First-principles data

Q: What does detailed balance with unit sticking on RPBE//rev-vdW-DF2 give for AlH3 adsorbed on Pt(111) (remark: the same calculation in rev-vdW-DF2 missed its lab check on binding energies)?
A: The log10 of the rate constant for desorption in s⁻¹ at 200 °C is -11.9, the log10 of the rate constant for desorption in s⁻¹ at 300 °C is -7.0 and the log10 of the rate constant for desorption in s⁻¹ at 400 °C is -3.6.